According to PBE0-D3(BJ), the gas-phase reaction Al(hfac)I2 → Al(hfac)I + I (hfac: hexafluoroacetylacetonate) (remark: not checked against measurements) has a ΔH_298K of reaction of 277.1 kJ/mol and a reaction entropy at 298 K and 1 bar of 133 J/(mol K).
At the rev-vdW-DF2 level, the band of the antisymmetric deformation of CH3 bonded to N (8 modes per cell) at the reacting site after the step O-H* + HfCp(NMe2)3 → O-Hf(C5H5)(NMe2)2* + HNMe2 on α-cristobalite SiO2(101) with 4.9 single silanols per nm² (1.6 nm² cell) (remark: such values missed their lab check in r2SCAN+rVV10; the product may have lower forms) shows an intensity-weighted average harmonic wavenumber of 1438 cm⁻¹.
At the HSE06 on r2SCAN geometries level, a Ga atom (bonded to 5 O; 2.39 Å from the defect) at an O vacancy (charge +2; the missing O was bonded to 3 Ga; nearest metals Ga at 2.1 Å, Ga at 2.4 Å, Ga at 3.0 Å, Ga at 3.2 Å and Ga at 3.5 Å) in non-crystalline Ga₂O₃ (remark: such values missed their lab check; a learned potential made the glass; the structure isn't a minimum in HSE06; includes a lasting rearrangement of the glass) shows a ⁷¹Ga quadrupolar coupling constant C_Q of 21.2 MHz.
According to scalar-relativistic LDA, the Tc + Os system (two neutral atoms in free space) (lowest electronic state found, relative to the separate atoms) (remark: not checked against measurements) has a two-body interaction energy at 0.35 Å separation of 10840.5 eV, a two-body interaction energy at 0.4 Å separation of 7426.1 eV, a two-body interaction energy at 0.45 Å separation of 5163.3 eV, a two-body interaction energy at 0.5 Å separation of 3642.5 eV, a two-body interaction energy at 0.6 Å separation of 1952.3 eV and a two-body interaction energy at 0.7 Å separation of 1116.9 eV.
At the rev-vdW-DF2//r2SCAN+rVV10 level, the reaction Sc(PMe3)* + PMe3(g) → Sc(PMe3)2* at a top Sc atom (originally bonded to 5 F) on five-coordinate site of ScF₃(100) (1.62 nm² cell) (remark: not checked against measurements; a state may be metastable; includes a rearrangement of the surface) shows a reaction energy of ligand uptake of 0.96 eV.
At the HSE06 on r2SCAN geometries level, an H atom (neighbours Zn at 1.64 Å (which has 3 O), Zn at 1.73 Å (3 O); nearest O at 2.58 and 2.68 Å) at an O vacancy holding one H (charge 0; as H on metal; the missing O was bonded to 1 In and 3 Zn; nearest metals In at 1.9 Å, Zn at 1.9 Å, In at 2.4 Å, In at 2.6 Å and Zn at 3.2 Å) in amorphous In-Zn-O with In:Zn = 1:2 (remark: not checked against measurements; a learned potential made the glass; it may ionize in a larger cell; this form is never the stable one in HSE06) shows an isotropic hyperfine coupling a_iso(¹H) of 8.8 MHz, a ¹H HFCC (smallest-magnitude principal component) of 7.7 MHz, a ¹H hyperfine coupling tensor principal component (intermediate in magnitude) of 7.9 MHz and a principal ¹H hyperfine coupling constant of greatest magnitude of 10.7 MHz.
According to rev-vdW-DF2, CCCC adsorbed on the Ru(101̄1) surface has a minimum adsorbate–surface C–Ru distance of 1.92 Å and a maximum C-C bond length within the adsorbate of 1.39 Å.
At the r2SCAN+rVV10 level, a free-standing HfO₂ slab (parent phase: polar orthorhombic Pca21, orientation: (111), cation layers: 5) (polar axis c, 1×2 cell, with 3 × (OH⁻ added on the positive face and H⁺ added on the negative face) per 90 Å² cell) (remark: not checked against measurements) shows an interlayer separation Δz between cation planes 1 and 2 (plane 1 at the positive polar surface) of 2.905 Å, an interlayer separation Δz between cation planes 2 and 3 (plane 1 at the positive polar surface) of 2.908 Å, an interlayer separation Δz between cation planes 3 and 4 (plane 1 at the positive polar surface) of 2.931 Å and an interlayer separation Δz between cation planes 4 and 5 (plane 1 at the positive polar surface) of 2.929 Å.
At the RPBE//rev-vdW-DF2 level, SiH₃N(C(CH₃)(NCH(CH₃)₂))(CH(CH₃)₂)* dissociation on Si-terminated NiSi₂(111) (forming SiH₂N(C(CH₃)(NCH(CH₃)₂))(CH(CH₃)₂)* + H*) (remark: not checked against measurements) shows a reaction energy with each species adsorbed separately of -0.61 eV.
At the RPBE-D3//r2SCAN+rVV10 level, CoCp2 adsorbed on β-Si3N4(0001) with 6.0 OH and 6.0 NH per nm² (coverage 0.67 per nm², intact) (remark: not checked against measurements; the surface is metastable, as it has a lower form) shows an electronic adsorption energy ΔE_ads, exothermic negative of -0.49 eV.
According to r2SCAN, substitutional ruthenium (Ru_C) in carbon [Fd3̄m] (net spin 0 μB at charge 0 and 1 μB at charge -1) (remark: one charge would lose its carrier to a band; such values missed their lab check) has a lattice relaxation energy in charge state 0, starting from the relaxed structure of charge state -1 of 0.30 eV, an electron–phonon coupling strength (Huang–Rhys factor) in charge state 0, from the geometry of charge state -1 of 8.5, an effective vibrational energy ħΩ of the charge 0 state along the 0/-1 configuration coordinate of 36 meV, a lattice relaxation energy in charge state -1, starting from the relaxed structure of charge state 0 of 0.16 eV, an electron–phonon coupling strength (Huang–Rhys factor) in charge state -1, from the geometry of charge state 0 of 5.2 and an effective vibrational energy ħΩ of the charge -1 state along the 0/-1 configuration coordinate of 30 meV.
At the PBEsol ΔSCF on r2SCAN+rVV10 geometries level, a C atom (bonded to 2 F, and to O of the surface) of intact adsorbed CF2 on (0001)-oriented α-Al₂O₃ with its surface hydroxylated to 15.3 bridging OH per nm² (coverage 0.73 per nm²) (remark: its lab check passed, but had no case like this) shows a C 1s binding energy (referenced to the vacuum level of the adsorbate-free surface, calibrated to one measured line) of 293.08 eV.
At the ωB97M-V//ωB97X-D3(BJ) level, the gas-phase reaction CoCp(CO)2 + Si(NH2)4 → Co(NH2)(CO)2 + Si(NH2)3(cyclo[CHCHCHCHCH]) (second reactant: a molecular model of an amino group; surface modeled: silicon nitride) (remark: not checked against measurements; the saddle lies below the separated products; another of the model's groups binds in the highest saddle, which may lie too low) shows a transition-state enthalpy relative to the separated reactants at 298 K for the triplet pathway of 144.9 kJ/mol.
At the LAK on r2SCAN geometries level, a Zn atom (bonded to 4 O at 1.88 to 2.04 Å) in amorphous phase of In-Ga-Zn-O with 5:1:6 cation stoichiometry (defect-free, quenched sample 1) (remark: such values missed their lab check; a learned potential made the glass; the sign means little, as η is near 1) shows a ⁶⁷Zn NQCC (C_Q) of -20.1 MHz.
At the HSE06 on r2SCAN+rVV10 geometries level, a free-standing (010) film of 6 cation layers cut from monoclinic (P21/c) ZrO2 (with 2 H2O taken up on each face per 27 Å² cell) (remark: not checked against measurements; sensitive to the arrangement of H; the k-mesh can miss a band edge) shows an ionisation energy on the higher-vacuum-level side of 6.86 eV, an ionization energy of the surface with the lower vacuum level of 6.30 eV, an electron affinity (E_vac − E_C), higher-E_vac face of 1.50 eV, an electron affinity (E_vac − E_C), lower-E_vac surface of 0.95 eV and a calculated energy gap (counting any surface states) of 5.36 eV.
According to RPBE//r2SCAN+rVV10, the reaction 1/2 Cl2(g) → Cl(surface) on Cl-adsorbed Ge(100) (θ = 3.1 Cl/nm², clean starting surface: p(2×2), buckled dimers) (1.28 nm² cell) (remark: r2SCAN+rVV10 missed its lab check on metals) has a mean reaction energy between zero coverage and this coverage of -1.80 eV and an average ΔE of reaction over the coverage range from 1.6 per nm² to the present coverage of -1.78 eV.